K2CaMgP2 (space group P-4m2, #115) | DFT-r2SCAN | formation enthalpy: -0.86 eV/atom
ZnHfO3 (space group R3c) | DFT (LDA) (remark: doubtful: it includes the strain energy of another functional's geometry) | formation enthalpy: -3.00 eV/atom
BeCuF4 (space group P2_1/c, #14) | WC (remark: doubtful: it includes the strain energy of another functional's geometry) | formation enthalpy: -2.16 eV/atom
WTaGe2Si2 (space group Amm2, #38) | r²SCAN+SOC | formation enthalpy: -0.14 eV/atom
Ba3NF3 (space group P2_1/m, #11) | PET-MAD-S 1.6 (machine-learned potential) | formation enthalpy: -2.92 eV/atom
NaLiTe (space group P4/nmm, #129) | DFT (LDA) | formation enthalpy: -1.01 eV/atom
SnSTe (space group F-43m) | TM | formation enthalpy: -0.34 eV/atom
ScRh2Cu (space group P4/mmm, #123) | DFT-r2SCAN | formation enthalpy: -0.57 eV/atom
In3Ga2P4As (space group Imm2, #44) | DFT-r2SCAN | formation enthalpy: -0.40 eV/atom
KNa2As (space group Fm-3m) | PBEsol+D3(BJ) | formation enthalpy: -0.51 eV/atom
CaLaCu (space group Cmcm, #63) | WC | formation enthalpy: -0.05 eV/atom
GaAl2BP4 (space group P3m1) | DFT-HSE06 | formation enthalpy: -0.40 eV/atom